First-principles data

Ca2PdCuAl4 in Amm2 was studied in N12, where its density of states within about 0.2 eV of the Fermi level equals 0.395 states/eV per atom.